[SCAN] CuPt intermetallic (No. 123) (remark: doubtful: the cell and its end members may not have kept one structure): ΔH_mix from the Fm-3m end members Pt and Cu = -177.3 meV/atom